First-principles data

## trigonal Cs$_2$PtC$_2$ (No. 164), neutral Cs vacancy defect (Vac$_{\mathrm{Cs}}$), supercell size: 30 atoms, reference: pure elements
DFT-PBE results
remark: doubtful: it includes the strain energy of another functional's geometry
formation energy: 1.32 eV

## orthorhombic Y$_2$Ni$_2$Al (No. 71), (100) face, 4.1 Å thin film
DFT-PBEsol results
density of states within about 0.2 eV of the Fermi level: 1.054 states/eV per atom

## monoclinic ZrTaS$_2$Se$_2$ (No. 6), 2D slab, 3-layer-thick film
r2SCAN+D3(BJ) results
remark: doubtful
work function: 5.19 eV

## SrPd2As2 (I4/mmm), (100) surface, 4.4 Å film
DFT-PBEsol results
remark: doubtful
work function: 3.82 eV